Relaxed structures from a DFT study of Se on Si's site at the Lomer edge dislocation in Si (Fd-3m)

They can include metastable forms and reference structures, such as a clean host or a free molecule. Learned potentials proposed many of the starting structures, and made any amorphous part.

The defect in the dipole's cell (SeSi559, charge +2, net moment 0.3 μB), relaxed in r2SCAN:
560
Lattice="19.118 -19.3038 -1.9265 19.1181 19.3038 1.9234 0 0 15.3992" pbc="T T T"
Si 19.197 -17.251 -0.002
Si 21.212 -15.868 -0.004
Si 17.381 -15.845 -0.004
Si 15.898 -11.678 -0.002
Si 19.629 -11.741 -0.004
Si 23.469 -11.734 -0.003
Si 12.123 -11.561 -0.002
Si 25.449 -10.371 -0.003
Si 10.191 -10.291 -0.001
Si 14.047 -10.296 -0.003
Si 17.787 -10.316 -0.003
Si 21.552 -10.345 -0.003
Si 8.277 -6.47 -0.001
Si 12.119 -6.472 -0.002
Si 15.829 -6.309 -0.003
Si 19.538 -6.185 -0.003
Si 23.406 -6.163 -0.003
Si 31.29 -6.054 -0.003
Si 27.367 -6.047 -0.003
Si 10.197 -5.236 -0.002
Si 6.492 -5.019 -0.001
Si 13.902 -5.022 -0.003
Si 17.582 -4.813 -0.003
Si 21.407 -4.798 -0.003
Si 25.307 -4.747 -0.003
Si 33.342 -4.743 -0.002
Si 29.336 -4.596 -0.003
Si 9.006 -1.243 -0.003
Si 11.386 -1.245 -0.002
Si 5.415 -0.763 -0.001
Si 14.968 -0.765 -0.002
Si 27.144 -0.85 -0.002
Si 1.544 -0.707 0
Si 18.821 -0.708 -0.002
Si 35.904 -0.668 -0.003
Si 22.644 -0.635 -0.002
Si 31.956 -0.555 -0.003
Si 18.845 -18.593 1.922
Si 17.579 -14.489 1.921
Si 21.395 -14.498 1.921
Si 19.53 -13.108 1.921
Si 23.395 -13.136 1.921
Si 15.826 -12.989 1.923
Si 10.195 -9.011 1.924
Si 14.052 -9.011 1.922
Si 17.789 -8.979 1.921
Si 21.554 -8.953 1.921
Si 25.451 -8.937 1.922
Si 29.316 -8.934 1.923
Si 8.261 -7.744 1.923
Si 12.127 -7.746 1.922
Si 15.896 -7.623 1.922
Si 19.634 -7.555 1.921
Si 23.474 -7.568 1.921
Si 27.381 -7.491 1.924
Si 10.199 -3.992 1.923
Si 6.59 -3.719 1.924
Si 13.809 -3.722 1.923
Si 17.392 -3.457 1.922
Si 21.238 -3.403 1.904
Si 25.203 -3.348 1.92
Si 33.474 -3.348 1.924
Si 8.51 -2.475 1.923
Si 11.887 -2.477 1.923
Si 4.99 -2.094 1.924
Si 15.403 -2.095 1.923
Si 19.199 -2.044 1.922
Si 23.102 -1.986 1.921
Si 35.571 -2.02 1.923
Si 31.581 -1.906 1.93
Si 7.938 1.896 1.923
Si 12.439 1.895 1.924
Si 3.939 2.021 1.923
Si 16.427 2.025 1.926
Si 20.261 2.067 1.937
Si 34.513 2.095 1.92
Si 27.604 2.427 1.917
Si 31 2.486 1.929
Si 10.189 3.111 1.924
Si 6.042 3.343 1.923
Si 14.328 3.347 1.925
Si 18.256 3.451 1.926
Si 22.007 3.544 1.946
Si 25.71 3.725 1.91
Si 32.921 3.729 1.925
Si 29.281 3.971 1.916
Si 8.256 7.481 1.924
Si 12.128 7.481 1.924
Si 16.031 7.572 1.925
Si 19.863 7.584 1.929
Si 23.606 7.634 1.926
Si 27.376 7.751 1.924
Si 10.193 8.923 1.924
Si 14.054 8.932 1.924
Si 17.942 8.97 1.926
Si 21.716 8.994 1.925
Si 25.452 9.016 1.924
Si 23.683 12.999 1.924
Si 16.114 13.137 1.925
Si 19.978 13.114 1.925
Si 18.112 14.501 1.924
Si 21.927 14.494 1.924
Si 29.383 -3.188 1.965
Si 27.182 -2.01 1.991
Si 23.981 2.249 2.04
Si 19.199 -17.251 3.848
Si 21.213 -15.868 3.846
Si 17.385 -15.843 3.847
Si 15.898 -11.677 3.848
Si 19.63 -11.74 3.846
Si 23.468 -11.734 3.846
Si 12.122 -11.563 3.845
Si 25.449 -10.371 3.847
Si 14.046 -10.297 3.845
Si 17.787 -10.315 3.846
Si 21.552 -10.344 3.846
Si 8.277 -6.471 3.849
Si 12.119 -6.473 3.848
Si 15.829 -6.31 3.847
Si 19.543 -6.177 3.838
Si 23.402 -6.165 3.845
Si 10.197 -5.237 3.848
Si 6.493 -5.019 3.849
Si 13.902 -5.023 3.847
Si 17.581 -4.813 3.846
Si 21.412 -4.784 3.837
Si 25.298 -4.746 3.849
Si 9.006 -1.242 3.847
Si 11.387 -1.245 3.848
Si 5.416 -0.763 3.849
Si 14.972 -0.765 3.848
Si 1.544 -0.707 3.85
Si 18.839 -0.707 3.849
Si 35.904 -0.667 3.848
Si 26.692 -0.563 3.834
Si 7.547 0.547 3.848
Si 12.839 0.547 3.848
Si 3.603 0.669 3.848
Si 16.776 0.672 3.849
Si 24.523 0.754 3.835
Si 34.093 0.766 3.847
Si 30.509 1.243 3.848
Si 10.19 4.571 3.849
Si 6.168 4.74 3.848
Si 25.6 5.021 3.849
Si 33.018 5.027 3.85
Si 29.3 5.225 3.84
Si 8.23 6.035 3.849
Si 12.15 6.035 3.849
Si 23.674 6.316 3.847
Si 27.386 6.471 3.845
Si 31.222 6.464 3.842
Si 25.456 10.298 3.85
Si 23.611 11.687 3.849
Si 22.125 15.849 3.849
Si 20.309 17.255 3.848
Si 31.299 -6.069 3.864
Si 27.361 -6.049 3.851
Si 33.341 -4.744 3.851
Si 29.349 -4.626 3.877
Si 22.709 -0.663 3.854
Si 31.965 -0.549 3.85
Si 20.644 0.718 3.852
Si 28.129 1.236 3.857
Si 14.209 4.742 3.85
Si 18.096 4.816 3.854
Si 21.89 4.863 3.883
Si 16.098 6.172 3.851
Si 19.943 6.227 3.861
Si 21.722 10.328 3.851
Si 14.061 10.363 3.85
Si 17.951 10.356 3.852
Si 16.035 11.738 3.851
Si 19.876 11.748 3.85
Si 12.138 11.808 3.852
Si 18.297 15.87 3.85
Si 18.845 -18.593 5.772
Si 17.581 -14.487 5.772
Si 21.396 -14.498 5.771
Si 19.531 -13.107 5.771
Si 23.395 -13.136 5.771
Si 15.827 -12.99 5.773
Si 10.194 -9.015 5.774
Si 14.05 -9.014 5.772
Si 17.791 -8.974 5.768
Si 21.552 -8.953 5.77
Si 25.449 -8.937 5.773
Si 29.314 -8.934 5.774
Si 8.262 -7.745 5.773
Si 12.125 -7.749 5.772
Si 15.894 -7.624 5.771
Si 23.471 -7.568 5.771
Si 19.636 -7.549 5.766
Si 27.377 -7.492 5.775
Si 10.197 -3.992 5.773
Si 6.589 -3.719 5.774
Si 13.807 -3.722 5.772
Si 17.387 -3.458 5.772
Si 21.216 -3.43 5.772
Si 25.166 -3.347 5.772
Si 33.465 -3.344 5.773
Si 29.324 -3.125 5.772
Si 8.509 -2.474 5.772
Si 11.885 -2.477 5.773
Si 4.989 -2.093 5.774
Si 15.401 -2.096 5.772
Si 19.196 -2.051 5.773
Si 23.062 -2.022 5.776
Si 35.567 -2.019 5.772
Si 27.061 -1.904 5.772
Si 31.569 -1.899 5.774
Si 7.94 1.896 5.773
Si 12.445 1.895 5.773
Si 3.94 2.021 5.773
Si 16.443 2.023 5.774
Si 20.298 2.059 5.777
Si 24.098 2.109 5.766
Si 34.52 2.097 5.772
Si 27.62 2.473 5.776
Si 31 2.478 5.774
Si 10.192 3.111 5.773
Si 6.044 3.343 5.772
Si 14.338 3.344 5.774
Si 18.282 3.44 5.774
Si 22.105 3.467 5.776
Si 25.702 3.722 5.773
Si 32.921 3.724 5.772
Si 29.308 3.99 5.772
Si 8.256 7.481 5.774
Si 12.128 7.481 5.775
Si 16.033 7.572 5.776
Si 19.865 7.583 5.785
Si 23.61 7.628 5.774
Si 27.375 7.745 5.772
Si 10.193 8.922 5.775
Si 14.055 8.931 5.776
Si 17.943 8.969 5.779
Si 21.72 8.99 5.774
Si 25.453 9.014 5.773
Si 29.308 9.009 5.77
Si 23.684 12.999 5.774
Si 16.114 13.139 5.775
Si 19.979 13.114 5.775
Si 18.113 14.501 5.775
Si 21.928 14.494 5.774
Si 19.199 -17.251 7.698
Si 21.213 -15.868 7.696
Si 17.385 -15.843 7.696
Si 15.901 -11.673 7.697
Si 19.63 -11.739 7.696
Si 23.467 -11.734 7.696
Si 12.123 -11.563 7.703
Si 25.447 -10.372 7.697
Si 14.046 -10.296 7.699
Si 17.79 -10.309 7.696
Si 21.552 -10.343 7.696
Si 8.276 -6.471 7.698
Si 12.117 -6.473 7.697
Si 15.827 -6.311 7.696
Si 19.533 -6.189 7.697
Si 23.397 -6.167 7.697
Si 27.353 -6.041 7.697
Si 31.28 -6.044 7.697
Si 10.196 -5.237 7.697
Si 6.492 -5.019 7.698
Si 13.9 -5.023 7.696
Si 17.579 -4.814 7.697
Si 21.399 -4.803 7.697
Si 25.292 -4.745 7.697
Si 33.336 -4.741 7.698
Si 29.317 -4.581 7.697
Si 9.007 -1.242 7.697
Si 11.387 -1.244 7.698
Si 5.416 -0.763 7.699
Si 14.974 -0.764 7.697
Si 1.544 -0.707 7.7
Si 18.844 -0.708 7.698
Si 22.72 -0.664 7.698
Si 35.904 -0.667 7.697
Si 26.668 -0.551 7.697
Si 31.961 -0.548 7.697
Si 7.547 0.547 7.698
Si 12.841 0.546 7.698
Si 3.603 0.669 7.698
Si 16.78 0.67 7.697
Si 20.654 0.711 7.697
Si 24.529 0.763 7.698
Si 34.093 0.766 7.696
Si 28.122 1.239 7.697
Si 30.504 1.243 7.698
Si 10.192 4.571 7.698
Si 6.169 4.74 7.698
Si 14.214 4.74 7.698
Si 18.106 4.81 7.697
Si 21.921 4.825 7.698
Si 25.604 5.025 7.698
Si 33.018 5.025 7.697
Si 29.31 5.235 7.698
Si 8.23 6.034 7.698
Si 12.153 6.033 7.698
Si 16.106 6.167 7.697
Si 19.967 6.202 7.698
Si 23.677 6.313 7.698
Si 27.389 6.471 7.698
Si 31.229 6.471 7.697
Si 21.724 10.326 7.699
Si 25.457 10.297 7.698
Si 14.064 10.358 7.705
Si 17.949 10.36 7.699
Si 16.033 11.74 7.7
Si 19.878 11.746 7.699
Si 23.612 11.687 7.698
Si 12.142 11.799 7.709
Si 22.123 15.849 7.699
Si 18.294 15.872 7.7
Si 20.308 17.256 7.698
Si 18.845 -18.593 9.622
Si 17.579 -14.488 9.622
Si 21.395 -14.498 9.621
Si 19.53 -13.107 9.621
Si 23.394 -13.136 9.621
Si 15.827 -12.987 9.62
Si 10.196 -9.011 9.623
Si 14.052 -9.011 9.623
Si 17.791 -8.975 9.625
Si 21.553 -8.952 9.622
Si 25.449 -8.937 9.621
Si 29.314 -8.935 9.619
Si 8.262 -7.744 9.623
Si 12.127 -7.746 9.622
Si 15.896 -7.622 9.623
Si 23.472 -7.568 9.622
Si 19.636 -7.549 9.627
Si 27.377 -7.492 9.619
Si 10.197 -3.992 9.622
Si 6.589 -3.719 9.623
Si 13.806 -3.722 9.621
Si 17.387 -3.458 9.622
Si 21.216 -3.43 9.622
Si 25.166 -3.347 9.622
Si 33.465 -3.344 9.622
Si 29.324 -3.125 9.622
Si 8.509 -2.474 9.622
Si 11.885 -2.477 9.622
Si 4.989 -2.094 9.623
Si 15.401 -2.097 9.622
Si 19.196 -2.051 9.622
Si 23.062 -2.021 9.619
Si 35.567 -2.019 9.621
Si 27.061 -1.905 9.622
Si 31.569 -1.899 9.621
Si 7.94 1.896 9.623
Si 12.445 1.895 9.623
Si 3.94 2.021 9.623
Si 16.443 2.023 9.621
Si 20.298 2.059 9.618
Si 24.098 2.109 9.63
Si 34.52 2.097 9.621
Si 27.62 2.473 9.619
Si 31 2.477 9.623
Si 10.192 3.11 9.623
Si 6.043 3.343 9.622
Si 14.338 3.344 9.623
Si 18.281 3.441 9.622
Si 22.105 3.467 9.621
Si 25.702 3.722 9.623
Si 32.921 3.723 9.621
Si 29.308 3.989 9.623
Si 8.255 7.48 9.623
Si 12.129 7.479 9.623
Si 16.037 7.566 9.621
Si 19.865 7.582 9.612
Si 23.611 7.628 9.622
Si 27.376 7.745 9.624
Si 10.192 8.92 9.623
Si 14.061 8.922 9.623
Si 17.944 8.968 9.619
Si 21.72 8.989 9.623
Si 25.454 9.014 9.622
Si 29.308 9.01 9.623
Si 23.683 12.999 9.623
Si 16.11 13.14 9.624
Si 19.977 13.115 9.624
Si 18.11 14.502 9.624
Si 21.927 14.494 9.623
Si 19.197 -17.251 11.547
Si 21.211 -15.868 11.545
Si 17.381 -15.845 11.546
Si 15.898 -11.678 11.547
Si 19.63 -11.74 11.547
Si 23.468 -11.734 11.546
Si 25.448 -10.371 11.546
Si 10.191 -10.291 11.548
Si 14.047 -10.296 11.548
Si 17.787 -10.315 11.547
Si 21.552 -10.344 11.547
Si 8.277 -6.47 11.548
Si 12.119 -6.471 11.547
Si 15.83 -6.309 11.547
Si 23.402 -6.165 11.549
Si 31.299 -6.069 11.53
Si 27.361 -6.049 11.543
Si 10.197 -5.236 11.547
Si 6.492 -5.018 11.548
Si 13.902 -5.022 11.547
Si 17.582 -4.812 11.548
Si 25.298 -4.746 11.545
Si 33.342 -4.745 11.544
Si 29.349 -4.626 11.517
Si 9.006 -1.243 11.547
Si 11.387 -1.245 11.547
Si 5.416 -0.763 11.549
Si 14.972 -0.765 11.547
Si 1.544 -0.707 11.549
Si 18.839 -0.707 11.546
Si 22.709 -0.663 11.541
Si 35.904 -0.667 11.547
Si 31.965 -0.549 11.544
Si 7.547 0.546 11.547
Si 12.839 0.547 11.547
Si 3.603 0.669 11.547
Si 16.776 0.672 11.546
Si 20.644 0.718 11.543
Si 34.093 0.766 11.545
Si 28.129 1.236 11.538
Si 30.509 1.243 11.548
Si 10.19 4.571 11.548
Si 6.168 4.74 11.547
Si 14.21 4.741 11.547
Si 18.097 4.815 11.543
Si 21.89 4.862 11.514
Si 25.6 5.021 11.547
Si 33.019 5.028 11.544
Si 8.229 6.034 11.548
Si 12.15 6.034 11.547
Si 16.1 6.169 11.547
Si 19.943 6.226 11.536
Si 23.674 6.316 11.55
Si 21.722 10.327 11.546
Si 25.456 10.298 11.547
Si 14.065 10.357 11.541
Si 17.952 10.355 11.545
Si 16.035 11.736 11.546
Si 19.876 11.747 11.548
Si 23.611 11.687 11.547
Si 12.142 11.799 11.537
Si 22.123 15.849 11.549
Si 18.294 15.871 11.549
Si 20.308 17.255 11.547
Si 12.123 -11.561 11.55
Si 19.543 -6.177 11.555
Si 21.412 -4.785 11.557
Si 26.692 -0.563 11.561
Si 24.523 0.754 11.561
Si 29.3 5.225 11.555
Si 27.386 6.471 11.55
Si 31.222 6.464 11.551
Si 29.383 -3.188 13.429
Si 27.182 -2.01 13.403
Si 23.981 2.25 13.356
Si 18.844 -18.594 13.472
Si 17.578 -14.489 13.471
Si 21.395 -14.498 13.471
Si 19.529 -13.108 13.471
Si 23.394 -13.136 13.471
Si 15.825 -12.99 13.472
Si 10.195 -9.011 13.473
Si 14.052 -9.01 13.472
Si 17.789 -8.978 13.472
Si 21.554 -8.953 13.472
Si 25.451 -8.937 13.472
Si 29.316 -8.934 13.471
Si 8.261 -7.744 13.473
Si 12.127 -7.746 13.472
Si 15.896 -7.622 13.472
Si 19.634 -7.555 13.473
Si 23.474 -7.568 13.472
Si 27.381 -7.491 13.47
Si 10.199 -3.992 13.472
Si 6.59 -3.719 13.473
Si 13.809 -3.721 13.472
Si 17.392 -3.457 13.472
Si 21.238 -3.403 13.49
Si 25.203 -3.348 13.474
Si 33.474 -3.349 13.471
Si 8.51 -2.475 13.472
Si 11.887 -2.476 13.472
Si 4.99 -2.094 13.473
Si 15.403 -2.095 13.472
Si 19.199 -2.044 13.473
Si 23.102 -1.985 13.474
Si 35.571 -2.021 13.471
Si 31.581 -1.907 13.465
Si 7.938 1.896 13.473
Si 12.439 1.895 13.472
Si 3.939 2.021 13.473
Si 16.427 2.025 13.47
Si 20.261 2.066 13.459
Si 34.513 2.096 13.472
Si 27.604 2.427 13.478
Si 31 2.487 13.466
Si 10.188 3.111 13.473
Si 6.042 3.343 13.472
Si 14.328 3.346 13.472
Si 18.257 3.45 13.471
Si 22.007 3.544 13.451
Si 25.71 3.725 13.486
Si 32.922 3.73 13.468
Si 29.281 3.971 13.479
Si 8.256 7.481 13.473
Si 12.128 7.481 13.472
Si 16.031 7.572 13.471
Si 19.863 7.584 13.468
Si 23.606 7.634 13.47
Si 27.376 7.751 13.472
Si 10.193 8.922 13.472
Si 14.054 8.932 13.471
Si 17.942 8.97 13.471
Si 21.716 8.994 13.472
Si 25.452 9.016 13.472
Si 23.684 12.999 13.473
Si 16.115 13.137 13.472
Si 19.978 13.114 13.473
Si 18.113 14.501 13.473
Si 21.927 14.494 13.473
Si 7.547 0.546 15.397
Si 12.836 0.548 15.398
Si 3.603 0.669 15.397
Si 16.765 0.678 15.397
Si 20.601 0.745 15.398
Si 34.088 0.76 15.396
Se 24.372 0.995 15.397
Si 28.152 1.2 15.397
Si 30.531 1.261 15.397
Si 10.189 4.571 15.398
Si 6.168 4.74 15.397
Si 14.208 4.742 15.398
Si 18.092 4.817 15.398
Si 21.889 4.869 15.398
Si 25.596 5.041 15.398
Si 33.016 5.025 15.396
Si 29.301 5.227 15.397
Si 8.229 6.035 15.398
Si 12.149 6.036 15.398
Si 16.095 6.174 15.398
Si 19.939 6.229 15.398
Si 23.668 6.327 15.398
Si 27.39 6.478 15.397
Si 31.223 6.465 15.396
Si 21.721 10.328 15.398
Si 25.455 10.299 15.398
Si 14.061 10.363 15.398
Si 17.951 10.356 15.398
Si 16.034 11.738 15.398
Si 19.875 11.748 15.398
Si 23.61 11.688 15.398
Si 12.138 11.808 15.395
Si 22.124 15.849 15.399
Si 18.297 15.87 15.399
Si 20.309 17.255 15.397
